At the r2SCAN+DMFT at 600 K with a fixed double counting, paramagnetic level, Fe3Pd5Al (C2) (double counting: fixed, kelvin: 600) shows a paramagnet's gap by DMFT of 0.0 eV, a paramagnet's largest lasting local moment along one axis by DMFT of 2.74 μB and a largest instantaneous local moment along one axis by DMFT of 2.90 μB. At the hybrid DFT (HSE06) level, C1 Lu2 O5 (No. 15) shows a calculated least direct gap of 6.53 eV. At the DFT (r2SCAN) level, Cu1 O6 Sc3 (No. 206) shows a largest atomic moment of 1.00 μB, a magnetisation of 0.00 T and a lead of parallel spins over the best other order of -9 meV per magnetic atom. At the DFT (r2SCAN) level, As2 Cs2 Li2 Se2 W1 (No. 13) shows a net magnetic moment of 0.00 μB per atom. At the r2SCAN+rVV10 level, BaLa3SbTe3 (P4/mmm) shows a net magnetic moment of 0.00 μB per atom. At the r2SCAN+rVV10 level, the (001) face of Al2 Na1 Ni2 Pt1 Rb1 Rh1 Si2 (No. 25) (spin-restricted) shows a surface energy of 0.20 J/m². At the DFT (r2SCAN) level, the (10-11) surface of RhTc2O6 (P-31m) shows a surface energy of 1.28 J/m². According to a learned potential, on a structure that the potential relaxed and DFT didn't, HfNb11Si11B (Imm2) has a volume by a learned potential, on a structure that it relaxed and DFT didn't of 15.00 Å³ per atom, a formation energy by a learned potential, on a structure that it relaxed and DFT didn't of -0.603 eV per atom and an energy above rivals by a learned potential, on a structure that it relaxed and DFT didn't of 97 meV per atom.